Simulation summary

We ran CCSD(T)//ωB97X-D3(BJ) on the reaction TaCl₃Br(g) + e⁻ → TaCl₃⁺(g) + Br(g) + 2e⁻ (remark: not checked against measurements) and found that its thermochemical threshold at 0 K is 11.19 eV.
We ran PBE0-D3(BJ)//ωB97X-D3(BJ) on the gas-phase electron-impact dissociative ionization ReCl₃ + e⁻ → Cl⁺ + ReCl₂ + 2e⁻ (remark: not checked against measurements) and found that its thermochemical threshold at 0 K is 16.30 eV.
When the gas-phase dissociative ionization e⁻ + PHEt → PEt⁺ + H + 2 e⁻ is calculated with r²SCAN-D4//ωB97X-D3(BJ) (remark: not checked against measurements), the thermochemical threshold at 0 K is 11.25 eV.
When the gas-phase ion-pair formation e⁻ + MgH(iPr) → Mg(iPr)⁺ + H⁻ + e⁻ is calculated with ωB97M-V//ωB97X-D3(BJ) (remark: not checked against measurements), the thermochemical threshold at 0 K is 8.46 eV.
When the gas-phase dissociative electron attachment e⁻ + GeCl3(OMe) → GeCl2(OMe)⁻ + Cl is calculated with ωB97M-V//ωB97X-D3(BJ) (remark: not checked against measurements), the thermochemical threshold at 0 K is 0.30 eV.
We ran CCSD(T)//ωB97X-D3(BJ) on the gas-phase dissociative ionization e⁻ + AlCl2(OMe) → AlCl(OMe) + Cl⁺ + 2 e⁻ (remark: not checked against measurements) and found that its thermochemical threshold at 0 K is 17.94 eV.
We ran PBE0-D3(BJ)//ωB97X-D3(BJ) on the gas-phase dissociative electron attachment e⁻ + LiH → Li⁻ + H (remark: not checked against measurements) and found that its thermochemical threshold at 0 K is 1.67 eV.
We ran ωB97M-V//ωB97X-D3(BJ) on dissociative ionization of gaseous RhBr by electron impact to form Rh⁺ + Br + 2 e⁻ (remark: not checked against measurements; includes a large, rough spin-orbit shift; an atom's spin-orbit lowering may be too small) and found that its thermochemical threshold at 0 K is 10.31 eV.
When the gas-phase dissociative electron attachment e⁻ + Mo(EtCp)(CO)(NO) → Mo(CO)(NO) + EtCp⁻ is calculated with ωB97M-V//ωB97X-D3(BJ) (remark: not checked against measurements; the double hybrid and the other functionals disagree; a ground state's spin is unsure), the thermochemical threshold at 0 K is 2.93 eV.
When the polar dissociation of an isolated H₂NCH₂CH₂NH₂ molecule by electron impact to isomerized NH₂CH₂CH₂NH⁺ and H⁻ (parent molecule: ethylenediamine) is calculated with r²SCAN-D4//ωB97X-D3(BJ) (remark: not checked against measurements), the thermochemical threshold at 0 K is 8.47 eV.
We ran ωB97M-V//ωB97X-D3(BJ) on the gas-phase dissociative ionization e⁻ + Ir(acac)(chd) → Ir(chd)⁺ + acac + 2 e⁻ (acac: acetylacetonato, chd: 1,3-cyclohexadiene) (remark: not checked against measurements) and found that its thermochemical threshold at 0 K is 11.20 eV.
We ran PBE0-D3(BJ)//ωB97X-D3(BJ) on electron-impact dissociative attachment of ScOF gas forming ScF and O⁻ (remark: not checked against measurements) and found that its thermochemical threshold at 0 K is 5.26 eV.